Calculated properties

Formula  Space group  Theory  Calculated Eg^dir [eV]
InBAl2N4  No. 25  PBE0  2.604